Relaxed structures from a DFT study of these cases:
- an As dangling bond (backed by two Ga) with added SH near the interface of Al2O3 on As-terminated GaAs(001)
- an As dangling bond (backed by two Ga) near the interface of Al2O3 on As-terminated GaAs(001)

They can include metastable forms and reference structures, such as a clean host or a free molecule. Learned potentials proposed many of the starting structures, and made any amorphous part.

A periodic cell (Al56As56Ga48H4O78S, charge +1, net moment 1 μB), relaxed in r2SCAN:
243
Lattice="11.3358 0 0 0 11.3358 0 -0.0883 -0.3394 31.3893" pbc="T T T"
As 10.083 3.954 0.195
As 3.606 3.542 0.271
As 1.126 6.536 0.281
As 7.502 7.32 0.344
As 0.854 0.399 0.383
H 11.32 5.324 0.396
As 10.306 10.02 0.566
As 4.822 10.15 0.738
As 6.526 0.577 0.932
Ga 8.476 5.386 1.561
Ga 11.252 2.47 1.728
Ga 2.69 5.275 1.711
Ga 5.325 2.664 1.76
Ga 0.012 8.054 1.819
Ga 5.85 8.187 1.898
Ga 2.73 11.015 1.905
Ga 8.538 10.919 2.084
As 7.023 3.948 3.026
As 4.199 6.749 3.069
As 1.332 3.865 3.214
As 9.828 6.711 3.189
As 4.094 1.161 3.306
As 9.884 1.164 3.294
As 1.409 9.479 3.259
As 7.109 9.536 3.468
Ga 5.61 5.341 4.52
Ga 8.382 2.578 4.611
Ga 11.246 5.292 4.606
Ga 2.833 8.077 4.643
Ga 11.309 10.977 4.639
Ga 2.707 2.54 4.732
Ga 5.577 11.037 4.683
Ga 8.509 8.07 4.766
As 7.02 1.118 6.042
As 4.204 3.961 6.026
As 1.362 6.693 6.022
As 4.178 9.567 6.05
As 1.333 1.061 6.092
As 9.819 3.928 6.053
As 6.989 6.688 6.063
As 9.904 9.574 6.076
Ga 5.592 2.522 7.448
Ga 11.23 2.483 7.474
Ga 2.77 5.325 7.483
Ga 8.41 5.308 7.497
Ga 11.312 8.136 7.457
Ga 5.597 8.157 7.467
Ga 2.766 10.98 7.491
Ga 8.441 11 7.462
As 4.193 1.093 8.859
As 9.834 1.075 8.899
As 1.331 3.899 8.874
As 6.995 3.894 8.89
As 9.851 6.748 8.852
As 4.171 6.761 8.888
As 1.355 9.549 8.881
As 7.014 9.577 8.87
Ga 2.769 2.495 10.29
Ga 8.404 2.487 10.314
Ga 5.587 5.33 10.283
Ga 11.236 5.324 10.287
Ga 8.429 8.141 10.284
Ga 2.752 8.161 10.326
Ga 5.606 11.019 10.29
Ga 11.262 10.958 10.284
As 1.364 1.038 11.66
As 7.02 1.071 11.741
As 4.175 3.944 11.7
As 9.77 3.958 11.707
As 1.326 6.716 11.71
As 7.026 6.701 11.703
As 4.171 9.614 11.692
As 9.821 9.558 11.696
Ga 11.231 2.481 12.958
Ga 5.598 8.159 13.024
Ga 5.62 2.561 13.108
Ga 11.197 8.1 13.096
Ga 2.743 5.323 13.158
Ga 2.796 11.035 13.165
Ga 8.438 10.963 13.162
Ga 8.351 5.304 13.265
As 9.888 1.129 14.445
As 1.288 3.796 14.408
As 1.281 9.543 14.449
As 4.23 1.198 14.524
As 4.206 6.831 14.502
As 6.954 9.506 14.506
As 9.818 6.747 14.631
As 6.934 3.862 14.734
Ga 0.036 11.103 15.841
Ga 11.154 5.081 15.865
Ga 2.735 8.239 15.894
Ga 5.685 11.086 15.896
Ga 2.722 2.544 15.992
Ga 8.372 8.188 16.035
Ga 8.505 2.38 16.067
Ga 5.347 5.31 16.059
As 1.746 6.217 16.958
As 3.684 10.218 17.149
As 9.465 10.155 17.114
As 7.517 0.469 17.448
As 1.797 0.626 17.384
As 10.107 3.573 17.45
As 3.484 4.425 17.461
As 7.017 6.642 17.509
S 5.1 2.117 17.962
H 5.978 3.123 18.095
H 1.178 6.532 18.324
Al 8.729 5.198 18.577
Al 10.041 9.889 19.43
Al 4.294 10.26 19.508
O 9.788 6.114 19.653
Al 6.421 7.394 19.73
O 10.915 8.367 19.878
O 5.095 8.718 19.991
O 8.261 4.328 20.147
O 5.403 0.195 20.174
O 2.75 1.991 20.247
O 2.258 7.489 20.205
O 8.448 10.133 20.168
O 2.608 10.314 20.157
Al 4.54 1.86 20.312
Al 7.277 0.097 20.377
Al 1.519 0.587 20.403
Al 1.223 9.083 20.357
O 0.088 10.671 20.392
O 5.572 3.355 20.52
O 5.164 6.27 20.469
O 8.257 1.595 20.583
O 0.281 1.967 20.608
O 0.404 4.629 20.596
Al 3.964 7.553 20.686
O 2.891 4.692 20.826
Al 1.595 5.906 20.772
O 7.788 7.74 20.781
Al 7.303 3.098 20.87
Al 1.586 3.262 20.919
Al 9.942 4.755 20.901
Al 9.635 7.424 20.872
Al 4.635 4.728 21.181
Al 10.009 1.661 21.287
Al 7.925 9.21 21.89
O 9.729 3.271 22.074
O 9.786 6.062 22.137
O 9.667 8.879 22.139
O 1.093 9.051 22.134
O 4.472 1.729 22.226
O 7.265 10.887 22.175
O 1.819 0.612 22.265
O 3.794 7.732 22.422
Al 10.976 10.122 22.374
O 10.174 0.397 22.497
O 1.366 6.373 22.493
O 7.065 2.932 22.641
Al 3.496 0.434 22.935
O 1.524 3.443 22.873
O 4.882 4.566 22.891
Al 2.104 7.924 22.996
O 4.179 10.251 22.978
O 6.719 8.491 23.168
Al 4.976 8.81 23.256
Al 5.455 2.635 23.394
Al 8.624 3.061 23.443
Al 1.41 1.793 23.544
Al 1.363 5.056 23.673
Al 7.55 0.228 23.785
Al 9.58 5.945 23.856
O 11.248 10.322 24.176
O 8.689 1.546 24.259
O 6.038 0.935 24.359
O 8.557 4.522 24.378
Al 10.096 0.4 24.512
O 2.826 1.148 24.457
O 8.799 7.382 24.46
O 0.027 1.789 24.588
Al 4.638 5.059 24.608
O 11.142 5.37 24.614
O 2.792 5.599 24.592
O 8.702 10.408 24.58
O 2.093 8.472 24.662
Al 6.765 7.657 24.822
O 4.989 3.314 24.943
O 4.958 8.226 24.93
O 6.323 5.929 25.046
Al 9.154 8.878 25.344
Al 0.818 9.511 25.385
Al 7.547 4.891 25.832
Al 3.523 8.995 25.79
Al 5.644 0.361 25.984
O 4.288 10.584 25.964
Al 2.899 0.539 26.139
O 7.607 8.497 26.273
O 10.769 8.744 26.289
Al 0.037 1.981 26.354
Al 10.857 5.124 26.416
Al 2.756 6.031 26.366
O 1.939 10.356 26.379
O 10.352 0.526 26.5
O 4.172 5.029 26.503
O 9.037 5.605 26.633
Al 4.768 3.374 26.71
O 4.499 1.511 26.839
O 1.751 1.86 26.815
O 7.023 0.056 26.922
O 10.676 3.472 26.946
O 6.604 3.83 26.963
O 1.149 5.629 26.953
O 3.192 7.679 26.963
Al 7.75 8.378 27.997
Al 11.152 8.688 28.098
Al 10.363 0.329 28.264
O 3.78 3.137 28.429
Al 8.873 5.625 28.408
O 7.469 6.714 28.527
Al 6.972 0.121 28.634
Al 1.794 2.366 28.555
O 9.445 8.602 28.619
Al 4.478 1.381 28.734
O 11.219 1.787 28.75
Al 6.856 3.553 28.723
O 10.58 5.494 28.715
O 1.066 7.618 28.689
O 0.22 10.347 28.666
Al 2.986 7.706 28.755
Al 10.602 3.546 28.947
O 8.548 3.964 28.907
Al 1.075 5.74 28.881
O 5.174 -0.253 28.994
O 6.273 1.918 29
O 8.835 0.035 29.118
O 2.694 0.886 29.086
O 1.11 3.898 29.113
O 2.935 5.897 29.082
O 7.153 9.529 29.223
O 4.873 7.786 29.288
O 5.699 4.838 29.399
O 2.962 9.426 29.375
Al 1.775 10.747 29.549
Al 3.931 4.483 29.626
Al 6.123 6.554 29.745
Al 4.772 9.541 29.735
Al 8.841 9.742 29.938
H 6.817 0.398 30.864

A periodic cell (Al56As56Ga48H4O78S, charge +1, net moment 1 μB), relaxed in r2SCAN:
243
Lattice="11.3358 0 0 0 11.3358 0 -0.0883 -0.3394 31.3893" pbc="T T T"
As 9.625 3.463 0.055
As 3.636 3.509 0.278
As 1.121 6.518 0.274
As 7.554 7.316 0.303
As 0.879 0.407 0.382
H 0.059 5.466 0.539
As 10.339 10.025 0.555
As 4.868 10.158 0.74
As 6.581 0.59 0.914
Ga 8.595 5.29 1.393
Ga 11.181 2.524 1.616
Ga 5.4 2.68 1.747
Ga 2.72 5.273 1.688
Ga 0.053 8.077 1.806
Ga 5.916 8.187 1.871
Ga 2.773 11.029 1.88
Ga 8.595 10.946 2.075
As 7.093 3.981 2.99
As 4.258 6.744 3.032
As 1.335 3.855 3.147
As 9.86 6.687 3.113
As 1.463 9.491 3.24
As 4.146 1.172 3.276
As 9.961 1.168 3.283
As 7.165 9.543 3.442
Ga 5.674 5.338 4.477
Ga 11.295 5.305 4.542
Ga 8.44 2.584 4.553
Ga 2.897 8.08 4.595
Ga 0.029 10.981 4.615
Ga 5.631 11.046 4.643
Ga 2.738 2.555 4.667
Ga 8.573 8.053 4.702
As 7.086 1.127 5.997
As 9.882 3.935 6.009
As 4.255 3.963 5.977
As 1.425 6.692 5.976
As 7.053 6.691 6.026
As 4.244 9.569 6.014
As 9.966 9.558 6.035
As 1.401 1.066 6.06
Ga 5.663 2.535 7.387
Ga 11.3 2.496 7.418
Ga 2.842 5.335 7.426
Ga 8.485 5.316 7.445
Ga 0.054 8.138 7.404
Ga 5.674 8.167 7.417
Ga 2.841 10.988 7.443
Ga 8.513 11.006 7.396
As 4.283 1.098 8.809
As 9.91 1.078 8.847
As 1.413 3.904 8.826
As 7.072 3.902 8.848
As 9.936 6.75 8.809
As 4.25 6.769 8.843
As 1.433 9.552 8.841
As 7.099 9.588 8.822
Ga 2.866 2.505 10.219
Ga -0.006 5.331 10.23
Ga 5.676 5.349 10.229
Ga 8.526 8.16 10.217
Ga 0.005 10.967 10.224
Ga 5.7 11.033 10.231
Ga 8.496 2.498 10.256
Ga 2.841 8.168 10.277
As 1.469 1.039 11.588
As 4.26 3.959 11.647
As 7.129 6.729 11.645
As 4.274 9.623 11.644
As 7.117 1.081 11.696
As 9.883 3.958 11.66
As 1.414 6.722 11.672
As 9.915 9.562 11.659
Ga 0.034 2.484 12.89
Ga 5.723 2.586 13.034
Ga 5.712 8.182 12.972
Ga 2.835 5.332 13.108
Ga 11.296 8.109 13.06
Ga 2.878 11.029 13.092
Ga 8.535 10.973 13.108
Ga 8.487 5.351 13.175
As 10.057 1.097 14.363
As 4.291 1.236 14.436
As 1.394 3.801 14.386
As 4.317 6.844 14.443
As 1.412 9.52 14.421
As 7.063 9.52 14.492
As 7.055 3.927 14.614
As 9.932 6.758 14.618
Ga 8.704 2.489 15.825
Ga 0.186 11.087 15.814
Ga 5.684 11.096 15.76
Ga 11.26 5.075 15.855
Ga 2.878 8.225 15.878
Ga 2.832 2.545 15.95
Ga 5.491 5.354 15.982
Ga 8.477 8.193 16.04
As 1.936 6.129 16.95
As 7.54 0.689 17.106
As 9.703 10.053 17.102
As 3.765 10.257 17.142
As 1.898 0.661 17.357
As 10.148 3.606 17.425
As 3.695 4.404 17.411
H 6.664 3.46 17.546
As 7.056 6.692 17.517
S 6.264 2.331 18.177
H 1.456 6.39 18.36
Al 8.727 5.198 18.587
Al 9.99 9.889 19.466
Al 4.261 10.301 19.519
O 9.742 6.107 19.7
Al 6.371 7.41 19.747
O 10.853 8.365 19.941
O 5.052 8.758 20.025
O 5.381 0.316 20.14
O 8.214 4.304 20.133
O 8.358 10.145 20.118
O 2.192 7.505 20.238
O 2.575 10.331 20.169
O 2.71 1.991 20.282
Al 1.164 9.095 20.391
O 0.057 10.676 20.388
Al 1.473 0.582 20.465
O 5.093 6.298 20.477
Al 7.252 0.077 20.556
O 8.242 1.549 20.588
Al 4.426 1.839 20.611
O 0.248 1.966 20.633
O 5.375 3.341 20.556
O 0.333 4.633 20.635
Al 7.175 3.032 20.668
Al 3.903 7.593 20.714
O 2.811 4.711 20.849
Al 1.513 5.924 20.82
O 7.73 7.737 20.82
Al 9.583 7.415 20.919
Al 1.517 3.279 20.972
Al 9.866 4.747 20.953
Al 4.547 4.769 21.226
Al 9.975 1.659 21.317
Al 7.848 9.137 21.993
O 9.693 3.263 22.089
O 9.708 6.056 22.185
O 9.6 8.888 22.167
O 1.042 9.064 22.168
O 1.77 0.61 22.314
O 7.216 10.834 22.255
O 4.377 1.698 22.378
Al 10.918 10.113 22.442
O 10.137 0.387 22.512
O 6.984 2.874 22.53
O 1.284 6.376 22.538
O 3.721 7.725 22.453
O 1.47 3.441 22.911
O 4.83 4.585 22.924
O 4.178 10.246 22.926
Al 2.033 7.917 23.045
Al 3.408 0.378 23.06
O 6.641 8.449 23.214
Al 4.902 8.785 23.308
Al 5.441 2.635 23.445
Al 8.516 3.053 23.394
Al 1.342 1.796 23.604
Al 1.286 5.058 23.734
Al 7.506 0.214 23.865
Al 9.504 5.919 23.916
O 8.631 1.549 24.246
O 11.205 10.332 24.225
O 5.995 0.94 24.398
O 8.444 4.496 24.365
O 2.731 1.113 24.528
O 8.739 7.387 24.48
Al 10.046 0.412 24.579
O -0.039 1.795 24.64
O 2.729 5.611 24.623
O 8.663 10.398 24.618
Al 4.578 5.061 24.65
O 11.069 5.355 24.665
O 2.038 8.497 24.693
Al 6.699 7.641 24.884
O 4.942 3.313 24.97
O 4.888 8.222 24.976
O 6.262 5.921 25.087
Al 9.1 8.863 25.394
Al 0.76 9.518 25.448
Al 7.482 4.862 25.862
Al 3.454 8.998 25.852
Al 5.586 0.363 26.028
O 4.233 10.586 25.958
Al 2.841 0.54 26.221
O 7.544 8.505 26.298
O 10.713 8.733 26.327
Al -0.03 1.981 26.427
Al 2.705 6.02 26.418
O 1.903 10.335 26.443
O 10.295 0.503 26.524
O 4.121 5.021 26.518
Al 10.799 5.111 26.502
O 8.97 5.602 26.621
Al 4.713 3.368 26.748
O 1.699 1.872 26.839
O 6.98 0.051 26.937
O 4.439 1.505 26.863
O 10.593 3.459 26.987
O 6.536 3.806 26.985
O 1.107 5.606 26.987
O 3.14 7.671 26.996
Al 7.685 8.381 28.025
Al 11.095 8.664 28.15
Al 10.316 0.299 28.298
O 3.739 3.139 28.443
Al 8.815 5.641 28.406
O 7.396 6.712 28.5
Al 1.722 2.356 28.588
O 9.38 8.584 28.645
Al 6.929 0.124 28.657
O 11.192 1.759 28.732
O 10.529 5.507 28.688
O 1.026 7.609 28.717
O 0.179 10.324 28.685
Al 4.43 1.385 28.775
Al 6.8 3.553 28.759
Al 2.947 7.695 28.792
O 8.469 4.004 28.893
Al 1.026 5.728 28.931
O 5.127 -0.255 28.992
O 6.223 1.913 29.012
O 8.785 -0.008 29.129
O 2.65 0.876 29.078
Al 10.527 3.524 29.082
O 2.896 5.882 29.084
O 1.048 3.885 29.164
O 7.079 9.521 29.247
O 4.83 7.77 29.31
O 5.65 4.841 29.417
O 2.939 9.417 29.394
Al 3.891 4.478 29.648
Al 1.743 10.729 29.566
Al 4.763 9.532 29.745
Al 6.092 6.55 29.76
Al 8.775 9.709 29.989
H 6.866 0.416 30.846

A periodic cell (Al56As56Ga48H4O78S, charge +2), relaxed in r2SCAN:
243
Lattice="11.3358 0 0 0 11.3358 0 -0.0883 -0.3394 31.3893" pbc="T T T"
As 9.621 3.457 0.05
As 3.635 3.494 0.278
As 1.117 6.507 0.278
As 7.565 7.324 0.295
As 0.881 0.411 0.384
H 0.056 5.456 0.553
As 10.348 10.024 0.555
As 4.872 10.161 0.739
As 6.587 0.589 0.912
Ga 8.602 5.293 1.381
Ga 11.185 2.524 1.605
Ga 5.407 2.677 1.742
Ga 2.724 5.267 1.682
Ga 0.059 8.077 1.801
Ga 5.922 8.189 1.861
Ga 2.779 11.031 1.874
Ga 8.602 10.944 2.069
As 7.099 3.983 2.977
As 4.266 6.741 3.016
As 1.337 3.851 3.138
As 9.864 6.686 3.104
As 1.47 9.491 3.23
As 4.152 1.171 3.27
As 9.967 1.169 3.272
As 7.17 9.542 3.433
Ga 8.447 2.586 4.532
Ga 5.679 5.337 4.459
Ga 11.3 5.303 4.526
Ga 2.904 8.077 4.575
Ga 0.034 10.982 4.597
Ga 5.636 11.043 4.627
Ga 2.742 2.554 4.654
Ga 8.577 8.051 4.688
As 1.406 1.063 6.044
As 7.097 1.124 5.972
As 9.888 3.933 5.993
As 4.262 3.961 5.959
As 1.434 6.689 5.955
As 7.057 6.688 6.01
As 4.249 9.564 5.997
As 9.97 9.559 6.016
Ga 5.675 2.529 7.353
Ga 11.306 2.496 7.395
Ga 2.85 5.333 7.401
Ga 8.491 5.315 7.42
Ga 0.062 8.137 7.371
Ga 5.677 8.162 7.394
Ga 2.845 10.982 7.417
Ga 8.518 11.008 7.37
As 4.297 1.092 8.775
As 9.918 1.077 8.826
As 1.421 3.904 8.803
As 7.08 3.893 8.819
As 4.254 6.763 8.825
As 9.947 6.752 8.779
As 1.437 9.545 8.815
As 7.103 9.588 8.796
Ga 2.888 2.502 10.172
Ga 8.508 2.503 10.224
Ga 0.006 5.34 10.194
Ga 5.681 5.331 10.192
Ga 2.838 8.161 10.246
Ga 8.535 8.163 10.175
Ga 0.011 10.961 10.189
Ga 5.696 11.021 10.199
As 1.5 1.028 11.536
As 4.262 3.953 11.625
As 9.896 3.974 11.628
As 7.143 6.716 11.591
As 4.266 9.611 11.62
As 9.926 9.551 11.633
As 7.119 1.079 11.654
As 1.42 6.72 11.659
Ga 0.092 2.51 12.797
Ga 5.693 8.129 12.9
Ga 5.731 2.573 12.988
Ga -0.036 8.104 13.042
Ga 8.536 10.975 13.045
Ga 2.844 5.328 13.089
Ga 8.503 5.377 13.139
Ga 2.863 11.01 13.069
As 10.111 1.116 14.246
As 4.295 1.222 14.402
As 1.401 3.795 14.368
As 4.338 6.819 14.437
As 1.39 9.511 14.436
As 7.057 9.465 14.401
As 7.053 3.948 14.554
As 9.941 6.774 14.632
Ga 8.817 2.617 15.632
Ga 5.58 10.941 15.649
Ga 11.279 5.077 15.848
Ga 0.169 11.139 15.78
Ga 2.844 2.528 15.921
Ga 2.877 8.193 15.856
Ga 5.519 5.328 15.99
Ga 8.438 8.208 16.023
As 7.66 0.616 16.639
As 1.973 6.085 16.958
As 9.551 10.224 17.086
As 3.738 10.232 17.161
As 1.893 0.662 17.341
As 10.125 3.599 17.418
As 3.731 4.356 17.404
As 7.051 6.702 17.526
H 7.517 2.949 18.032
S 6.612 1.939 18.145
H 1.507 6.345 18.37
Al 8.717 5.217 18.602
Al 9.937 9.973 19.477
Al 4.221 10.288 19.553
O 9.74 6.118 19.71
Al 6.341 7.426 19.752
O 10.791 8.422 19.867
O 5.007 8.74 20.024
O 8.293 10.243 20.025
O 5.326 0.283 20.191
O 8.212 4.305 20.152
O 2.156 7.496 20.238
O 2.527 10.327 20.167
O 2.708 1.98 20.307
Al 1.115 9.097 20.379
O 0.025 10.705 20.401
Al 1.455 0.584 20.511
O 5.439 3.292 20.507
O 5.082 6.284 20.477
Al 7.21 0.117 20.605
Al 4.426 1.821 20.642
O 0.326 4.63 20.65
O 8.224 1.581 20.717
O 0.238 1.977 20.672
Al 3.872 7.568 20.722
O 2.816 4.694 20.845
Al 1.513 5.909 20.838
O 7.704 7.786 20.813
Al 7.221 3.079 20.861
Al 9.557 7.454 20.897
Al 1.515 3.276 21.002
Al 9.868 4.774 20.984
Al 4.561 4.736 21.21
Al 9.974 1.682 21.385
O 9.676 3.297 22.138
O 9.569 8.927 22.128
Al 7.806 9.118 22.066
O 9.692 6.099 22.189
O 0.992 9.045 22.156
O 1.765 0.609 22.345
O 7.213 10.826 22.287
O 4.383 1.709 22.403
O 1.277 6.365 22.547
O 3.688 7.728 22.456
Al 10.897 10.122 22.466
O 10.138 0.4 22.555
O 6.983 2.932 22.646
O 1.466 3.442 22.932
O 4.821 4.575 22.916
O 4.176 10.252 22.911
Al 3.408 0.382 23.085
Al 2 7.918 23.051
O 6.601 8.431 23.238
Al 4.862 8.781 23.325
Al 5.428 2.62 23.508
Al 8.541 3.071 23.487
Al 1.341 1.8 23.642
Al 1.281 5.06 23.759
Al 7.505 0.217 23.903
Al 9.505 5.952 23.93
O 11.193 10.321 24.244
O 8.631 1.548 24.291
O 5.99 0.952 24.421
O 8.457 4.532 24.41
O 2.737 1.12 24.548
O 8.738 7.418 24.479
Al 10.049 0.408 24.621
O 2.724 5.619 24.636
O 8.655 10.392 24.636
O -0.042 1.798 24.673
Al 4.562 5.068 24.655
O 11.065 5.375 24.676
O 2.019 8.504 24.695
Al 6.658 7.653 24.918
O 4.893 3.323 24.993
O 4.854 8.228 24.994
O 6.249 5.928 25.094
Al 9.087 8.865 25.43
Al 0.746 9.513 25.473
Al 7.477 4.896 25.899
Al 3.426 9.017 25.876
O 4.23 10.596 25.964
Al 5.58 0.372 26.057
Al 2.84 0.551 26.245
O 7.521 8.506 26.315
Al 2.698 6.031 26.438
O 10.701 8.734 26.353
O 1.906 10.334 26.449
O 10.289 0.493 26.539
Al -0.04 1.984 26.473
O 4.119 5.044 26.535
Al 10.789 5.129 26.521
O 8.968 5.643 26.647
O 1.699 1.882 26.847
Al 4.696 3.387 26.773
O 6.984 0.056 26.947
O 4.436 1.514 26.882
O 10.572 3.475 26.989
O 6.527 3.819 26.994
O 1.099 5.615 27
O 3.119 7.684 27.012
Al 7.665 8.381 28.044
Al 11.082 8.661 28.179
Al 10.307 0.291 28.316
Al 8.811 5.659 28.434
O 3.721 3.148 28.454
O 7.375 6.712 28.505
Al 1.733 2.369 28.595
Al 6.926 0.132 28.671
O 11.184 1.765 28.706
O 10.525 5.514 28.707
O 1.018 7.612 28.741
O 9.362 8.58 28.661
O 0.175 10.324 28.696
Al 4.426 1.392 28.795
Al 6.795 3.562 28.77
Al 2.938 7.7 28.81
O 8.462 4.017 28.899
O 5.123 -0.247 28.994
O 6.218 1.922 29.02
Al 1.02 5.733 28.953
O 8.777 -0.015 29.145
O 2.646 0.878 29.08
Al 10.518 3.532 29.085
O 2.89 5.886 29.096
O 1.04 3.887 29.172
O 4.821 7.771 29.317
O 7.059 9.523 29.262
O 5.639 4.843 29.43
O 2.939 9.424 29.401
Al 1.742 10.732 29.574
Al 3.881 4.484 29.664
Al 4.767 9.535 29.747
Al 6.079 6.551 29.77
Al 8.756 9.702 30.012
H 6.866 0.422 30.844

A periodic cell (Al56As56Ga48H4O78S, charge +2), relaxed in HSE06:
243
Lattice="11.3358 0 0 0 11.3358 0 -0.0883 -0.3394 31.3893" pbc="T T T"
As 9.617 3.474 0.027
As 3.614 3.504 0.271
As 1.094 6.505 0.253
As 7.567 7.361 0.29
As 0.865 0.416 0.373
H 0.035 5.456 0.548
As 10.343 10.049 0.556
As 4.864 10.179 0.739
As 6.567 0.597 0.908
Ga 8.597 5.318 1.362
Ga 11.176 2.552 1.598
Ga 5.393 2.696 1.734
Ga 2.715 5.29 1.667
Ga 0.047 8.09 1.779
Ga 5.91 8.203 1.858
Ga 2.762 11.047 1.87
Ga 8.585 10.965 2.065
As 7.085 4.01 2.964
As 4.245 6.765 3.015
As 1.326 3.879 3.132
As 9.849 6.709 3.095
As 1.446 9.508 3.224
As 4.136 1.192 3.263
As 9.949 1.196 3.267
As 7.15 9.566 3.432
Ga 8.422 2.614 4.53
Ga 11.282 5.329 4.524
Ga 5.661 5.358 4.455
Ga 2.882 8.102 4.578
Ga 0.011 11.004 4.593
Ga 5.614 11.067 4.627
Ga 2.722 2.575 4.652
Ga 8.56 8.074 4.686
As 1.378 1.091 6.047
As 7.064 1.159 5.98
As 4.236 3.99 5.963
As 9.863 3.964 5.995
As 1.406 6.72 5.964
As 7.032 6.716 6.012
As 4.22 9.595 6.004
As 9.944 9.588 6.022
Ga 11.277 2.527 7.4
Ga 5.633 2.556 7.372
Ga 8.464 5.345 7.428
Ga 2.822 5.362 7.411
Ga 0.034 8.169 7.385
Ga 5.65 8.192 7.398
Ga 2.813 11.013 7.428
Ga 8.491 11.046 7.374
As 4.238 1.133 8.807
As 9.892 1.11 8.842
As 1.387 3.936 8.818
As 7.05 3.923 8.831
As 4.223 6.798 8.838
As 9.912 6.788 8.799
As 1.403 9.584 8.838
As 7.061 9.638 8.799
Ga 2.819 2.533 10.224
Ga 8.473 2.53 10.239
Ga -0.026 5.369 10.213
Ga 5.648 5.361 10.203
Ga 8.498 8.224 10.175
Ga -0.016 11.005 10.222
Ga 5.649 11.061 10.216
Ga 2.809 8.2 10.265
As 1.426 1.073 11.632
As 4.233 3.979 11.645
As 9.858 3.998 11.648
As 7.098 6.787 11.581
As 7.076 1.112 11.677
As 1.387 6.758 11.675
As 9.874 9.614 11.656
As 4.218 9.666 11.654
Ga -0.037 2.514 12.918
Ga 5.657 8.186 12.921
Ga 5.7 2.606 13.023
Ga 11.268 8.169 13.033
Ga 2.814 5.356 13.095
Ga 8.475 5.455 13.092
Ga 8.46 11.005 13.094
Ga 2.845 11.071 13.14
As 9.907 1.165 14.416
As 1.389 3.814 14.382
As 4.278 6.88 14.441
As 4.328 1.25 14.511
As 7.007 4.084 14.512
As 7.027 9.482 14.454
As 1.311 9.586 14.465
As 9.931 6.804 14.601
Ga 8.743 2.876 15.71
Ga 0.079 -0.134 15.839
Ga -0.009 5.176 15.825
Ga 5.547 10.889 15.762
Ga 2.803 8.238 15.853
Ga 2.808 2.561 15.966
Ga 5.473 5.401 15.986
Ga 8.426 8.162 16.018
As 1.984 6.14 16.968
As 9.508 10.124 17.172
As 3.62 10.228 17.176
As 1.834 0.679 17.388
S 7.204 2.009 17.444
As 10.227 3.716 17.395
As 3.708 4.413 17.415
As 7.051 6.682 17.537
As 7.271 11.113 17.683
H 8.1 2.314 18.403
H 1.482 6.413 18.363
Al 8.737 5.212 18.605
Al 10.031 9.831 19.525
Al 4.239 10.258 19.542
O 9.741 6.081 19.746
Al 6.381 7.381 19.781
O 10.88 8.313 19.962
O 5.043 8.709 20.019
O 5.318 0.29 20.125
O 8.23 4.242 20.109
O 2.568 10.29 20.189
O 2.717 1.952 20.302
O 2.211 7.449 20.265
O 8.464 10.086 20.274
Al 1.183 9.049 20.431
O 0.085 10.632 20.39
Al 7.247 0.013 20.456
Al 1.477 0.543 20.499
O 5.478 3.229 20.453
O 5.115 6.242 20.484
O 8.208 1.528 20.555
Al 4.433 1.783 20.638
O 0.243 1.927 20.643
O 0.353 4.595 20.654
Al 3.92 7.535 20.739
O 7.741 7.712 20.841
Al 7.247 3.034 20.857
O 2.842 4.645 20.851
Al 1.55 5.868 20.858
Al 1.524 3.23 21.005
Al 9.886 4.714 20.973
Al 9.592 7.379 20.975
Al 4.592 4.678 21.186
Al 9.973 1.602 21.33
Al 7.888 9.153 21.99
O 9.654 3.21 22.08
O 9.715 5.999 22.218
O 9.632 8.817 22.222
O 1.054 9.024 22.198
O 7.194 10.839 22.218
O 1.775 0.595 22.335
O 4.39 1.681 22.394
O 10.137 0.332 22.509
O 3.748 7.702 22.468
Al 10.924 10.062 22.488
O 7.009 2.863 22.619
O 1.311 6.338 22.558
O 1.461 3.412 22.932
O 4.859 4.505 22.89
O 4.17 10.226 22.917
Al 3.413 0.36 23.077
Al 2.062 7.88 23.067
O 6.664 8.463 23.216
Al 4.924 8.787 23.314
Al 5.449 2.581 23.49
Al 8.561 3.017 23.465
Al 1.341 1.768 23.635
Al 7.513 0.179 23.839
Al 1.297 5.03 23.765
Al 9.52 5.893 23.957
O 8.646 1.498 24.262
O 11.217 10.311 24.252
O 6.012 0.918 24.401
O 8.47 4.468 24.396
O 2.74 1.098 24.538
O 8.741 7.359 24.492
Al 10.05 0.371 24.627
Al 4.595 5.029 24.631
O 2.757 5.585 24.617
O 8.67 10.362 24.604
O -0.043 1.765 24.663
O 11.085 5.336 24.692
O 2.053 8.471 24.707
Al 6.716 7.63 24.876
O 4.943 3.293 24.981
O 4.91 8.222 24.976
O 6.272 5.903 25.054
Al 9.108 8.835 25.4
Al 0.777 9.488 25.468
Al 7.482 4.86 25.872
Al 3.472 8.989 25.856
Al 5.598 0.351 26.038
O 4.245 10.58 25.951
Al 2.855 0.523 26.231
O 7.556 8.488 26.299
O 10.721 8.713 26.334
Al 2.734 6.009 26.418
O 1.927 10.311 26.444
O 10.295 0.476 26.54
Al -0.026 1.954 26.46
O 4.147 5.014 26.506
Al 10.814 5.103 26.546
O 8.971 5.594 26.617
O 1.709 1.85 26.841
Al 4.723 3.362 26.759
O 6.99 0.04 26.939
O 4.449 1.493 26.865
O 10.598 3.442 26.995
O 6.541 3.804 26.988
O 1.142 5.584 26.981
O 3.163 7.659 26.996
Al 7.694 8.373 28.026
Al 11.1 8.648 28.16
Al 10.319 0.274 28.315
O 3.754 3.133 28.439
Al 8.817 5.633 28.397
O 7.404 6.706 28.498
Al 1.738 2.344 28.586
O 10.545 5.503 28.628
Al 6.936 0.111 28.657
O 11.204 1.74 28.711
O 1.039 7.595 28.708
O 9.386 8.573 28.651
O 0.188 10.307 28.69
Al 4.444 1.378 28.773
Al 6.803 3.551 28.762
Al 2.956 7.687 28.79
O 8.469 4.007 28.892
Al 1.046 5.716 28.921
O 5.136 -0.261 28.991
O 6.23 1.908 29.007
O 8.788 -0.023 29.138
O 2.663 0.869 29.08
Al 10.541 3.51 29.061
O 2.909 5.875 29.086
O 1.054 3.871 29.152
O 7.084 9.513 29.24
O 4.832 7.769 29.316
O 5.659 4.84 29.43
O 2.942 9.408 29.397
Al 3.901 4.471 29.649
Al 1.752 10.724 29.567
Al 4.762 9.529 29.747
Al 6.098 6.553 29.759
Al 8.769 9.692 29.996
H 6.846 0.434 30.842
